{"compound": "InGaZnO4 in a low-density amorphous state at 4.75 g/cm³", "system": "O atom (bonded to 3 In; 3.95 Å from the defect) at an O vacancy (charge 0; the missing O was bonded to 2 In and 1 Ga; nearest metals Ga at 1.9 Å, In at 1.9 Å, In at 2.4 Å, Zn at 3.3 Å and Zn at 3.4 Å)", "method": "DFT (r2SCAN)", "remark": "not checked against measurements; a learned potential made the glass; the structure isn't a minimum in HSE06; with the core hole its sign may differ", "O 1s binding energy shift in the initial-state approximation, relative to the O mean in the pristine film [eV]": 0.15, "initial-state chemical shift of the O 1s XPS binding energy from the same atom's defect-free value [eV]": 0.06}